r2SCAN gives Ni-Si divacancy in cubic nickel disilicide (Fm3̄m) (remark: not checked against measurements) a volume of migration of -2.2 Å3.